Computed values

Crystal	Symmetry	Theory	E_f [eV/atom]
Ti₃OsIr	Cmcm	r²SCAN	-0.77
U₃N₅	P-1	r²SCAN	-1.67